{"formula": "O vacancy with added 2 H near the interface of SiO2 on relaxed Si0.5Ge0.5(001)", "case": "0.0 Å deep in a-SiO2, measured from interface 1", "xc": "DFT-r2SCAN", "remark": "one site in one model; shallow levels aren't counted", "lowest-energy charge state over the entire Si0.5Ge0.5 bandgap [e]": 0.00}